First-principles data

At the r2SCAN+rVV10 level, the reaction O-H* + Ru(dmbd)(CO)3 → O-Ru(CO)3(dmbd·H)* (Ru(dmbd)(CO)3 = tricarbonyl(2,3-dimethylbutadiene)ruthenium) at a full inhibitor layer of acetic acid (bound by AcOH + OH* → C2H3O2* + H2O; 0.7 per nm²) on methyl-functionalized amorphous SiO₂ (model of SiOCH) with 2.8 Si-CH₃/nm² and 1.4 OH/nm² (1.45 nm² cell) (remark: not checked against measurements; an unconfirmed saddle; one patch of a glass that a learned potential made; the slab may have a lower form) shows a TS energy relative to separated reactants of 1.82 eV, an activation energy from the adsorbed state of 2.42 eV and a ΔE_TS = E_TS(with inhibitor) − E_TS(without inhibitor), best site on each surface of 1.29 eV.